DFT results

Within r²SCAN, an In atom (with a share of the trapped electrons; neighbours O at 2.17, 2.18, 2.20 and 2.25 Å; nearest metal Ga at 2.64 Å; 2.79 Å from the defect) at interstitial H (charge -1; as a hydroxyl; nearest metals Ga at 2.7 Å, In at 2.7 Å, In at 2.8 Å, In at 2.9 Å and In at 3.1 Å) in amorphous In-Ga-Zn oxide (In:Ga:Zn = 2:2:1) (remark: a learned potential made the glass; metals trap two of the electrons, and in HSE06 such forms are almost never as stable as charge +1) is found to have a gain of s electrons in the atom's sphere (relative to the same atom without the defect) of 0.09.
Within r²SCAN, an In atom (with a share of the trapped electrons; neighbours O at 2.11, 2.20, 2.24 and 2.31 Å; nearest metal In at 2.71 Å; 4.65 Å from the defect) at an O vacancy holding one H (charge -1; as H on metal; the missing O was bonded to 2 In and 2 Ga; nearest metals Ga at 2.0 Å, In at 2.2 Å, In at 2.4 Å, Ga at 2.5 Å and Ga at 3.3 Å) in amorphous oxide of In and Ga in the atomic ratio 3:1 (remark: a learned potential made the glass; it may ionize in a larger cell; metals trap two of the electrons, and in HSE06 such forms are almost never as stable as charge +1; includes a lasting rearrangement of the glass) is found to have a gain of s electrons in the atom's sphere (relative to the same atom without the defect) of 0.16.
Within r²SCAN, a Ga atom (with a share of the trapped electrons; neighbours O at 1.86, 1.90 and 1.98 Å; nearest metal In at 2.62 Å; 3.84 Å from the defect) at interstitial H (charge -1; as a hydroxyl; nearest metals Zn at 2.4 Å, Zn at 2.5 Å, In at 2.6 Å, In at 2.6 Å and In at 2.7 Å) in amorphous In-Ga-Zn-O (In:Ga:Zn = 2:1:3) (remark: a learned potential made the glass; metals trap two of the electrons, and in HSE06 such forms are almost never as stable as charge +1; includes a lasting rearrangement of the glass) is found to have a gain of s electrons in the atom's sphere (relative to the same atom without the defect) of 0.12.
A Ga atom (with a share of the trapped electrons; neighbours O at 1.86, 1.88 and 2.18 Å; nearest metal Zn at 2.44 Å; 1.67 Å from the defect) at an O vacancy holding one H (charge -1; as H on metal; the missing O was bonded to 1 In, 1 Ga and 2 Zn; nearest metals Ga at 1.7 Å, Zn at 1.9 Å, In at 2.4 Å, Zn at 2.5 Å and Ga at 3.5 Å) in a-InGaZnO4 model prepared by cooling at 3 K/ps was studied in r²SCAN (remark: a learned potential made the glass; it may ionize in a larger cell; metals trap two of the electrons, and in HSE06 such forms are almost never as stable as charge +1), where its gain of s electrons in the atom's sphere (relative to the same atom without the defect) equals 0.14.
Within r²SCAN, a Ga atom (with a share of the trapped electrons; neighbours O at 1.88, 1.90 and 1.94 Å; nearest metal Ga at 2.52 Å; 1.66 Å from the defect) at an O vacancy (charge 0; the missing O was bonded to 3 Ga; nearest metals Ga at 1.5 Å, Ga at 1.7 Å, Ga at 2.6 Å, Ga at 3.4 Å and Zn at 3.4 Å) in amorphous In-Ga-Zn-O (In:Ga:Zn = 1:2:1) (remark: a learned potential made the glass) is found to have a gain of s electrons in the atom's sphere (relative to the same atom without the defect) of 0.08.
A Ga atom (with a share of the trapped electrons; neighbours O at 1.82, 1.91 and 1.92 Å; nearest metal In at 2.69 Å; 1.37 Å from the defect) at an O vacancy (charge 0; the missing O was bonded to 1 In, 1 Ga and 1 Zn; nearest metals Ga at 1.4 Å, Zn at 2.0 Å, In at 2.0 Å, In at 3.3 Å and Zn at 3.4 Å) in amorphous In-Ga-Zn-O (In:Ga:Zn = 2:3:1) was studied in r²SCAN (remark: a learned potential made the glass), where its gain of s electrons in the atom's sphere (relative to the same atom without the defect) equals 0.07.
A Ga atom (with a share of the trapped electrons; neighbours O at 1.94, 1.95, 1.97 and 2.19 Å; nearest metal In at 2.81 Å; 1.69 Å from the defect) at an O vacancy holding one H (charge -1; as H on metal; the missing O was bonded to 3 In and 1 Zn; nearest metals Ga at 1.7 Å, In at 1.7 Å, In at 2.5 Å, In at 2.9 Å and Zn at 3.2 Å) in amorphous In-Ga-Zn-O (In:Ga:Zn = 4:1:1) was studied in r²SCAN (remark: a learned potential made the glass; metals trap two of the electrons, and in HSE06 such forms are almost never as stable as charge +1), where its gain of s electrons in the atom's sphere (relative to the same atom without the defect) equals 0.08.
A Ga atom (with a share of the trapped electrons; neighbours O at 1.86, 1.88 and 1.98 Å; nearest metal Ga at 2.38 Å; 1.7 Å from the defect) at an O vacancy holding one H (charge -1; as H on metal; the missing O was bonded to 2 Ga and 2 Zn; nearest metals Ga at 1.4 Å, Ga at 1.7 Å, Ga at 2.1 Å, Ga at 3.0 Å and Ga at 3.6 Å) in amorphous oxide of Ga and Zn in the atomic ratio 5:1 was studied in r²SCAN (remark: a learned potential made the glass; metals trap two of the electrons, and in HSE06 such forms are almost never as stable as charge +1), where its gain of s electrons in the atom's sphere (relative to the same atom without the defect) equals 0.14.
An In atom (with a share of the trapped electrons; neighbours O at 2.09, 2.14, 2.14 and 2.28 Å; nearest metal In at 3.08 Å; 1.81 Å from the defect) at an O vacancy holding one H (charge -1; as H on metal; the missing O was bonded to 3 In; nearest metals In at 1.8 Å, In at 1.9 Å, In at 2.2 Å, In at 3.5 Å and In at 3.5 Å) in glassy In2O3 was studied in r²SCAN (remark: a learned potential made the glass; it may ionize in a larger cell; metals trap two of the electrons, and in HSE06 such forms are almost never as stable as charge +1), where its gain of s electrons in the atom's sphere (relative to the same atom without the defect) equals 0.05.
An In atom (with a share of the trapped electrons; neighbours O at 2.11, 2.14, 2.26 and 2.46 Å; nearest metal In at 2.83 Å; 1.69 Å from the defect) at an O vacancy holding one H (charge -1; as H on metal; the missing O was bonded to 3 In and 1 Zn; nearest metals In at 1.7 Å, In at 2.3 Å, In at 2.5 Å, In at 2.5 Å and Zn at 3.5 Å) in amorphous oxide of In and Zn in the atomic ratio 1:1 was studied in r²SCAN (remark: a learned potential made the glass; it may ionize in a larger cell; metals trap two of the electrons, and in HSE06 such forms are almost never as stable as charge +1), where its gain of s electrons in the atom's sphere (relative to the same atom without the defect) equals 0.16.
Within r²SCAN, an In atom (with a share of the trapped electrons; neighbours O at 2.06, 2.06, 2.12 and 2.23 Å; nearest metal Zn at 2.82 Å; 1.92 Å from the defect) at an O vacancy (charge 0; the missing O was bonded to 1 In and 3 Zn; nearest metals Zn at 1.5 Å, Zn at 1.7 Å, In at 1.9 Å, Zn at 2.5 Å and Zn at 3.6 Å) in amorphous In-Ga-Zn-O (In:Ga:Zn = 1:1:4) (remark: a learned potential made the glass) is found to have a gain of s electrons in the atom's sphere (relative to the same atom without the defect) of 0.04.
Within r²SCAN, a Ga atom (with a share of the trapped electrons; neighbours O at 1.82, 1.86 and 1.90 Å; nearest metal In at 2.60 Å; 4.5 Å from the defect) at interstitial H (charge -1; as a hydroxyl; nearest metals Ga at 2.5 Å, In at 2.6 Å, In at 2.8 Å, In at 2.9 Å and In at 3.0 Å) in amorphous oxide of In and Ga in the atomic ratio 1:1 (remark: a learned potential made the glass; metals trap two of the electrons, and in HSE06 such forms are almost never as stable as charge +1; includes a lasting rearrangement of the glass) is found to have a gain of s electrons in the atom's sphere (relative to the same atom without the defect) of 0.08.
An In atom (with a share of the trapped electrons; neighbours O at 2.17, 2.25, 2.28 and 2.53 Å; nearest metal In at 3.10 Å; 3.25 Å from the defect) at an O vacancy (charge 0; the missing O was bonded to 2 In and 2 Zn; nearest metals In at 2.1 Å, Zn at 2.1 Å, Zn at 2.6 Å, In at 3.2 Å and In at 3.5 Å) in amorphous In-Ga-Zn-O (In:Ga:Zn = 4:2:3) was studied in r²SCAN (remark: a learned potential made the glass; it may ionize in a larger cell; includes a lasting rearrangement of the glass), where its gain of s electrons in the atom's sphere (relative to the same atom without the defect) equals 0.22.
An In atom (with a share of the trapped electrons; neighbours O at 2.18, 2.22, 2.24, 2.30 and 2.63 Å; nearest metal In at 3.15 Å; 1.86 Å from the defect) at an O vacancy (charge 0; the missing O was bonded to 2 In and 1 Zn; nearest metals In at 1.7 Å, In at 1.9 Å, Zn at 2.1 Å, In at 3.4 Å and In at 3.5 Å) in amorphous In-Ga-Zn-O (In:Ga:Zn = 10:1:1) was studied in r²SCAN (remark: a learned potential made the glass; it may ionize in a larger cell), where its gain of s electrons in the atom's sphere (relative to the same atom without the defect) equals 0.05.
Within r²SCAN, an In atom (with a share of the trapped electrons; neighbours O at 2.10, 2.15, 2.19 and 2.31 Å; nearest metal In at 2.80 Å; 2.64 Å from the defect) at interstitial H (charge -1; as a hydroxyl; nearest metals Ga at 2.4 Å, In at 2.6 Å, Zn at 2.9 Å, Ga at 3.1 Å and Ga at 3.3 Å) in amorphous In-Ga-Zn-O (In:Ga:Zn = 1:1:2) (remark: a learned potential made the glass; metals trap two of the electrons, and in HSE06 such forms are almost never as stable as charge +1; includes a lasting rearrangement of the glass) is found to have a gain of s electrons in the atom's sphere (relative to the same atom without the defect) of 0.12.
A Ga atom (with a share of the trapped electrons; neighbours O at 1.90, 1.93, 2.08 and 2.19 Å; nearest metal Ga at 2.42 Å; 1.79 Å from the defect) at an O vacancy (charge 0; the missing O was bonded to 3 Ga; nearest metals Ga at 1.3 Å, Ga at 1.8 Å, Ga at 1.9 Å, Ga at 3.2 Å and Ga at 3.4 Å) in amorphous Ga2O3 was studied in r²SCAN (remark: a learned potential made the glass; includes a lasting rearrangement of the glass), where its gain of s electrons in the atom's sphere (relative to the same atom without the defect) equals 0.09.
An In atom (with a share of the trapped electrons; neighbours O at 2.13, 2.18, 2.20 and 2.26 Å; nearest metal Ga at 2.65 Å; 4.54 Å from the defect) at interstitial H (charge -1; as a hydroxyl; nearest metals Ga at 2.4 Å, In at 2.4 Å, Ga at 2.6 Å, Ga at 2.7 Å and Ga at 3.3 Å) in amorphous In-Ga-Zn-O (In:Ga:Zn = 1:4:1) was studied in r²SCAN (remark: a learned potential made the glass; metals trap two of the electrons, and in HSE06 such forms are almost never as stable as charge +1; includes a lasting rearrangement of the glass), where its gain of s electrons in the atom's sphere (relative to the same atom without the defect) equals 0.10.
An In atom (with a share of the trapped electrons; neighbours O at 2.19, 2.29, 2.36 and 2.45 Å; nearest metal Zn at 2.55 Å; 2.69 Å from the defect) at interstitial H (charge -1; as a hydroxyl; nearest metals Zn at 2.5 Å, In at 2.7 Å, Ga at 2.7 Å, Ga at 2.9 Å and Ga at 3.0 Å) in amorphous In-Ga-Zn-O (In:Ga:Zn = 2:1:2) was studied in r²SCAN (remark: a learned potential made the glass; it may ionize in a larger cell; metals trap two of the electrons, and in HSE06 such forms are almost never as stable as charge +1; includes a lasting rearrangement of the glass), where its gain of s electrons in the atom's sphere (relative to the same atom without the defect) equals 0.23.
An In atom (with a share of the trapped electrons; neighbours O at 2.09, 2.10, 2.17, 2.21 and 2.63 Å; nearest metal In at 2.96 Å; 2.31 Å from the defect) at an O vacancy holding one H (charge -1; as H on metal; the missing O was bonded to 4 In; nearest metals In at 1.9 Å, In at 2.2 Å, In at 2.3 Å, In at 2.7 Å and Zn at 2.9 Å) in amorphous In-Zn oxide (In:Zn = 1:2) was studied in r²SCAN (remark: a learned potential made the glass; it may ionize in a larger cell; metals trap two of the electrons, and in HSE06 such forms are almost never as stable as charge +1), where its gain of s electrons in the atom's sphere (relative to the same atom without the defect) equals 0.06.
A Ga atom (with a share of the trapped electrons; neighbours O at 1.82, 1.92 and 1.96 Å; nearest metal Zn at 2.43 Å; 1.38 Å from the defect) at an O vacancy (charge 0; the missing O was bonded to 2 Ga and 1 Zn; nearest metals Ga at 1.4 Å, Zn at 1.8 Å, Ga at 2.1 Å, Ga at 3.3 Å and Zn at 3.3 Å) in amorphous Ga-Zn oxide (Ga:Zn = 1:1) was studied in r²SCAN (remark: a learned potential made the glass), where its gain of s electrons in the atom's sphere (relative to the same atom without the defect) equals 0.10.
A Ga atom (with a share of the trapped electrons; neighbours O at 1.85, 1.87 and 1.96 Å; nearest metal In at 2.74 Å; 3.33 Å from the defect) at interstitial H (charge -1; as a hydroxyl; nearest metals In at 2.5 Å, In at 2.7 Å, Zn at 2.7 Å, In at 2.8 Å and Ga at 3.0 Å) in amorphous In-Ga-Zn-O (In:Ga:Zn = 2:1:1) was studied in r²SCAN (remark: a learned potential made the glass; metals trap two of the electrons, and in HSE06 such forms are almost never as stable as charge +1; includes a lasting rearrangement of the glass), where its gain of s electrons in the atom's sphere (relative to the same atom without the defect) equals 0.06.
A Zn atom (with a share of the trapped electrons; neighbours O at 1.90, 2.06 and 2.10 Å; nearest metal In at 2.58 Å; 5.87 Å from the defect) at an O vacancy holding one H (charge -1; as H on metal; the missing O was bonded to 1 In, 1 Ga and 1 Zn; nearest metals Ga at 2.1 Å, Zn at 2.3 Å, Zn at 3.1 Å, In at 3.4 Å and Zn at 3.5 Å) in amorphous In-Ga-Zn-O (In:Ga:Zn = 1:3:6) was studied in r²SCAN (remark: a learned potential made the glass; it may ionize in a larger cell; metals trap two of the electrons, and in HSE06 such forms are almost never as stable as charge +1), where its gain of s electrons in the atom's sphere (relative to the same atom without the defect) equals 0.07.
An In atom (with a share of the trapped electrons; neighbours O at 2.14, 2.16, 2.20 and 2.34 Å; nearest metal In at 3.08 Å; 3.84 Å from the defect) at interstitial H (charge -1; as a hydroxyl; nearest metals In at 2.7 Å, In at 2.8 Å, In at 2.8 Å, In at 2.8 Å and In at 2.9 Å) in amorphous oxide of In and Zn in the atomic ratio 5:1 was studied in r²SCAN (remark: a learned potential made the glass; metals trap two of the electrons, and in HSE06 such forms are almost never as stable as charge +1; includes a lasting rearrangement of the glass), where its gain of s electrons in the atom's sphere (relative to the same atom without the defect) equals 0.11.